Computed values

Formula, Symmetry, System, Method, Result
(10-1) As1 Ga1 O3 surface, "C2/c, No. 15", -, r2SCAN+rVV10, surface energy per unit area 0.81 J/m²
C3 Hf3 Na1 S2 Ta1, "R3m, No. 160", -, r²SCAN, shear modulus G 104 GPa; Young's modulus E 253 GPa
SrLuMgGa2Se6F, P312, -, r2SCAN+rVV10, enthalpy of formation -1.61 eV per atom
(130) Ru5 Sc4 W1 surface, "P4/m, No. 83", -, r²SCAN, surface energy per unit area 2.36 J/m²
ordered Li4Ba1.5Ca1.5Si2N6, "P2, No. 3", -, DD-r2SCANH with spin-orbit coupling, computed band-gap energy 3.70 eV
(011) ordered MgIn0.5Al1.5Te2Se2 surface, "P2, No. 3", -, r2SCAN+rVV10, surface energy per unit area 0.54 J/m²
Ca1 N10 Nb4 Ti2, "Cm, No. 8", -, r²SCAN, magnetic moment per atom 0.00 μB per atom
pyrochlore La2Ir2O7, -, share: 10, HSE06 with 10% exact exchange, HSE06 bandgap (10% HF exchange) 0.00 eV